First-principles data

## WMoCuAl5 in P4/mmm, neutral Cu-on-Al antisite (next to 8 Al and 4 W), 32-atom cell, from the pure elements
PET-OMAD-S (machine-learned potential) results
energy of formation: 0.40 eV

## orthorhombic potassium manganese oxide KMnO2 in Pnma
rSCAN results
maximum site-projected spin moment: 3.549 μ_B